DFT results

GLLB-SC run on rocksalt sodium bromide finished: computed lowest direct band-gap energy E_dir = 7.890 eV; vs experimental value: band gap 7.7 eV (single crystal)
LDA run on 2H-carborundum, -0.5% uniaxial strain along [0001] finished: computed lowest direct band-gap energy E_dir = 3.850 eV; vs experimental value: unstrained SiC (3C, F-43m): smallest direct gap 6.0 eV (298 K)
PET-OMat-S (machine-learned potential) run on FePtPdNi [Pmmm], +2.4% biaxial strain in the (100) plane finished: E(ε) − E(0) = 9.822 meV per atom, average in-plane stress (tensile positive) = 4.447 GPa
PBEsol run on AgCo [R-3m] finished: magnetic moment per atom = 0.89 μB/atom
PBEsol run on VMnAg5 [Cm], +2.25% shear strain between [010] and [001] (remark: not the ground state) finished: average distance from each atom to its closest neighbor = 2.774 Å, shortest bond length from V to its first coordination sphere = 2.770 Å, longest V–X distance (X = first-shell neighbor) = 2.909 Å
PBEsol run on CuLaO4Sc [I4mm] finished: density of states within about 0.2 eV of the Fermi energy = 0.175 states/eV per atom
r²SCAN run on MnTe (manganese monotelluride) [P63/mmc] (remark: doubtful: it includes the strain energy of another functional's geometry) finished: ΔEf = -0.51 eV/atom; vs experimental value: formation enthalpy -111.3 kJ/mol, or -0.5768 eV/atom (NiAs type)
PBE run on O6PbSrTi2 [Imm2], +3% uniaxial strain along [001], other dimensions held finished: me* = 0.95 m₀
PBEsol run on CdPbSSe [R3m], +0.8% biaxial strain in the (0001) plane finished: E(ε) − E(0) = 0.767 meV per atom, average in-plane stress (tensile positive) = 0.718 GPa
PET-MAD-S 1.6 (machine-learned potential) run on AuI4Li3 [I4/mmm] finished: lowest Γ-point phonon frequency excluding acoustic modes (imaginary reported as negative) = -39.52 1/cm
PBEsol run on HfN2Zr [P4/mmm], +2% biaxial strain in the (100) plane finished: density of states within about 0.2 eV of the Fermi energy = 0.306 states/eV per atom, average electron speed at the Fermi level = 10.12 10⁵ m/s, E(ε) − E(0) = 14.91 meV per atom, average in-plane stress (tensile positive) = 10.21 GPa
PBE run on MoN3Sc [P4mm] (remark: doubtful) finished: density of states within about 0.2 eV of the Fermi energy = 0.050 states/eV per atom